First-principles data

orthorhombic TiVP₂ (Imm2, No. 44), +2.4% biaxial strain in the (010) plane, other dimensions held by DFT (PBEsol) (remark: doubtful: the smearing may have much effect on the result) -> magnetic moment 0.00 μB/atom